First-principles data

Ag2K3CsAs2 (Pm, monoclinic)
functional: hybrid DFT (HSE06)
volume: 32.5 Å³ per atom

BaAlZn2Ga2 (P-3m1)
functional: DFT (r2SCAN)
remark: doubtful
density of states within about 0.2 eV of the Fermi level: 0.447 states/eV per atom

Sn3CuBa (I4mm, tetragonal), (100) biaxial strain, ε = -0.5%
functional: DFT (r2SCAN)
density of states within about 0.2 eV of the Fermi level: 0.243 states/eV per atom
energy relative to the unstrained cell: 0.334 meV/atom
mean in-plane stress, positive in tension: -0.363 GPa

ZrHfN2 (P-6m2), on the lattice of ZrMoN2
functional: DFT (r2SCAN)
density of states within about 0.2 eV of the Fermi level: 0.298 states/eV per atom
mean Fermi velocity: 5.167 10⁵ m/s

HfTiZrN3 (Imm2, orthorhombic)
functional: hybrid DFT (HSE06)
calculated band gap: 0.00 eV

magnesium indium telluride (I4/m, tetragonal)
functional: hybrid DFT (HSE06)
formation energy: -0.54 eV per atom

W2Ti3C5 (P-6m2)
functional: DFT (LDA)
magnetic moment: 0.00 μB per atom

AlScN2 (I41/amd, tetragonal), (110) biaxial strain, ε = -1.5%
functional: DFT (r2SCAN)
volume: 9.8 Å³ per atom

rhombohedral antimony (R-3m, rhombohedral)
functional: optB88-vdW
lowest optical phonon at the zone centre (negative if imaginary): 106.3 cm⁻¹

hcp rhodium
functional: DFT (LDA)
resistivity times mean free path, ρλ (along c): 2.628 10⁻¹⁶ Ω m²

chromium tetraboride (Immm, orthorhombic), -1.6% [100] uniaxial strain
functional: hybrid DFT (HSE06)
lowest optical phonon at the zone centre (negative if imaginary): 392.6 cm⁻¹

Cu2In (Cmcm), +1% biaxial strain in the (001) plane
functional: CHGNet 0.3.0 (machine-learned potential)
lowest optical phonon at the zone centre (negative if imaginary): 36.71 cm⁻¹

Ni2PdRuSi8 (P4/mmm, tetragonal)
functional: DFT-PBEsol
bulk modulus: 165 GPa

RhLiTe2 (R-3m, rhombohedral)
functional: PET-MAD-S 1.6 (machine-learned potential)
formation energy: -0.63 eV per atom

Ti2HfSiC4 (P3m1, trigonal)
functional: DFT (LDA)
remark: doubtful: it includes the strain energy of another functional's geometry
formation energy: -0.12 eV per atom

ZnAg2 (I4/mmm, tetragonal), (100) biaxial strain, ε = -1.2%
functional: hybrid DFT (HSE06)
density of states within about 0.2 eV of the Fermi level: 0.244 states/eV per atom
mean Fermi velocity: 13.29 10⁵ m/s
mean in-plane stress, positive in tension: -0.658 GPa